Calculated properties

HSE06 on r2SCAN geometries run on amorphous phase of In-Ga-Zn-O with 1:1:4 cation stoichiometry, H on metal at an O vacancy holding two H (charge +2) (remark: such values missed their lab check, which had only other elements; a learned potential made the glass; some sites aren't minima in HSE06) finished: size of the quadrupole coupling C_Q of ²H (mean over 6 sites) = 0.052 MHz, size of the quadrupole coupling C_Q of ²H (lowest of 6 sites) = 0.041 MHz, size of the quadrupole coupling C_Q of ²H (highest of 6 sites) = 0.064 MHz, scatter (1σ) of the size of the quadrupole coupling C_Q of ²H (over 6 sites) = 0.010 MHz
binary-encounter-Bethe (BEB) theory on G0W0 levels//ωB97X-D3(BJ) run on gaseous Ir(acac)(CO), name: (acetylacetonato)(carbonyl)iridium (remark: not checked against measurements) finished: peak total electron-impact ionization cross section = 26.7 Å², electron energy at the peak of the ionization cross section = 78 eV
ωB97M-V/SMD//B3LYP-D4 run on second intermediate in the aqueous cleavage of the Si-N bond of Si(NHSiH3)2(NH2)-NH2 (a cluster model of silicon nitride) by F⁻ with NH4⁺, 3 further explicit waters, etchant at 1 mol/L, its parts already together, associative path; at this point: adduct finished: Si-N Wiberg bond order (bond to the leaving group) = 0.43, intrinsic atomic orbital charge on the central Si = 1.76 e, intrinsic atomic orbital charge on the leaving N = -0.77 e, Si-F Wiberg bond order (new bond) = 0.45
HISS + one-dimensional multiphonon theory with HSE06 coupling run on 4H-SiC (P63mc), Ge on Si's site next to interstitial H, on the quasi-cubic site of Si, net spin 0 μB at charge +1 and 1 μB at charge 0, in a metastable form at charge +1 (remark: one charge is never the lowest (negative U); one vibration describes it poorly; such values missed their lab check badly, and real capture can be far faster) finished: direct multiphonon capture cross-section at 300 K (hole capture at charge 0) = 2.4e-16 cm²
r2SCAN-D4//ωB97X-D3(BJ) run on the gas-phase dissociative ionization e⁻ + Cr(CO)5(NCMe) → Cr(CO)4(NCMe) + CO⁺ + 2 e⁻, NCMe: acetonitrile (remark: not checked against measurements) finished: thermochemical threshold energy at 0 K = 15.56 eV
r2SCAN on r2SCAN+rVV10 geometries run on hydroxylated anatase TiO2(001) at a terminal OH coverage of 4.7 nm⁻², Ti atom (in C7H11NTi; bonded to N and 5 C, and to 2 O of the surface) of the adsorbed product of the step O-H* + O-Ti(C5H5)(NMe2)2* → (O)2Ti(C5H5)(NMe2)* + HNMe2 (earlier: TiCp(NMe2)3 binds at O-H and loses NMe2 as HNMe2), adsorbed at an areal density of 0.78/nm² (remark: the real surface's full reconstruction is left out; the product may have lower forms) finished: Bader charge of Ti (ground state) = 2.07 e, Bader charge of Ti (with the core hole, counting its charge) = 1.82 e, adsorbate's gain of Bader electrons with the core hole (which overstates the charge transfer) = 0.46
LAK on r2SCAN geometries run on amorphous gallium-zinc oxide (1:1 Ga:Zn), O atom (bonded to 2 Ga and 1 Zn at 1.81 to 1.93 Å), quenched, defect-free, sample ID 8 (remark: such values missed their lab check; a learned potential made the glass) finished: quadrupole coupling C_Q of ¹⁷O = 5.47 MHz
LAK ΔSCF on r2SCAN geometries run on amorphous In-Ga-Zn oxide (In:Ga:Zn = 2:1:3), nearest metal to an H on metal at interstitial H (charge -1) (remark: not checked against measurements; a learned potential made the glass; without the cell's charged background, about 0.2 eV higher per unit of positive charge; some sites aren't minima in HSE06; some sites include a lasting rearrangement of the glass; most sites probably have a lower form) finished: core-level Zn 2p binding-energy shift (relative to its element's mean in the defect-free film, mean over 17 sites where that is Zn) = 0.08 eV, core-level Zn 2p binding-energy shift (relative to its element's mean in the defect-free film, lowest of 17 sites where that is Zn) = -0.58 eV, core-level Zn 2p binding-energy shift (relative to its element's mean in the defect-free film, highest of 17 sites where that is Zn) = 0.66 eV
transition-state theory on rev-vdW-DF2 on r2SCAN+rVV10 geometries run on one F atom on free-standing monolayer 1H-WS2 with one S vacancy in the upper face (remark: not checked against measurements; bonds of the sheet break open; the atom probably desorbs more easily than it passes; rough, by a factor of ten or more; no tunnelling) finished: log10 of the rate of crossing the barrier through the sheet in s⁻¹ (from where it lands from above, 25 °C) = -85.6, log10 of the rate of crossing the barrier through the sheet in s⁻¹ (from where it lands from above, 400 °C) = -30.9
HSE06 on r2SCAN+rVV10 geometries run on 2H-MoSe2 (P63/mmc) with Zr on 4.17% of the Mo sites (6.7×10²⁰ cm⁻³), bulk layered crystal, periodic array of neutral dopants, at the undoped r2SCAN+rVV10 lattice, no spin-orbit coupling (remark: not checked against measurements; its carriers are neither clearly free nor bound) finished: theoretical gap between the doped cell's filled and empty bands (at the sampled k-points) = 0.129 eV
DD-r2SCAN run on wurtzite AlN (P6_3mc, #186), P substitutional on N (P_{N}), total magnetic moment 0 μB for q = +4 and 1 μB for q = +3 (remark: it has rearranged away from the named sites; the same atoms are lower as another defect; a lower electronic state was found; an unsure charge correction; one vibration describes it poorly; such values missed their lab check) finished: Huang Rhys factor (charge +4, from the geometry of charge +3) = 26, effective phonon energy (charge +4, along the +4/+3 configuration coordinate) = 49 meV, Huang Rhys factor (charge +3, from the geometry of charge +4) = 69, effective phonon energy (charge +3, along the +4/+3 configuration coordinate) = 38 meV, emission width at 0 K (electron capture at charge +4) = 0.55 eV
PBEsol ΔSCF on r2SCAN geometries run on orthorhombic-phase Hf0.5Zr0.5O2 with TiN(111) top and bottom electrodes and 5.6 O atoms added per nm², N atom (bonded to 5 Ti at 1.96 to 2.11 Å; 2.2 Å from the defect's centre; 1.1 Å into the electrode from the electrode's outer plane that the polarization points towards) at a Ti vacancy (2.3 Å into the electrode from the electrode's outer plane that the polarization points towards) in a stack (remark: atoms' shifts narrowly missed their lab check; one small model of the interface; the oxide has a head-to-head domain wall) finished: core-level N 1s binding-energy shift (relative to the same atom without the defect) = -0.61 eV, initial-state part of the N 1s shift (relative to the same atom without the defect) = -0.56 eV, final-state (screening) part of the N 1s shift (relative to the same atom without the defect) = -0.05 eV
HSE06 ΔSCF on r2SCAN+rVV10 geometries run on clean (110) surface of In0.5Ga0.5As, C atom (in CH3; bonded to 3 H, and to Ga of the surface) of reacted GaMe3 (split into C2H6Ga (on As) and CH3 (on Ga)), adsorbed at an areal density of 0.69/nm² (remark: not checked against measurements; the alloy is an ordered stand-in; other products may be lower) finished: core-level C 1s binding-energy shift (relative to C bonded to 3 H and Ga in gaseous GaMe3) = -1.67 eV
ωB97M-V//ωB97X-D3(BJ) run on ligand-exchange intermediate for TaH(CH3)3Cl(g) + BH3(g) → TaH2(CH3)3(g) + BH2Cl(g), S = 0, new bonds formed and old bonds not yet broken (remark: not checked against measurements) finished: enthalpy at 298 K relative to the separated reactants = -88.3 kJ/mol
PBEsol + Kubo-Greenwood run on Al (Fm-3m, #225), sulfur atoms randomly occupying aluminum lattice sites, 12.0 defects per 100 lattice sites, static lattice, directionally averaged (remark: the lattice partly rebuilt itself on relaxing; a cell changed shape, which a film might not allow) finished: residual resistivity = 49.3 μΩ cm, residual resistivity per defect concentration = 4.1 μΩ cm per % of sites
RPBE//rev-vdW-DF2 run on transfer of one hydrogen atom from SiH2Cl2* to the surface, leaving SiHCl2*, on CoSi(100) (Co/Si-terminated, 3.4 preadsorbed CO/nm²), 1.17 nm² of surface per periodic cell (remark: the clean surface's value is doubtful) finished: energy of the transition state less that on the clean surface, both relative to the gas = 0.03 eV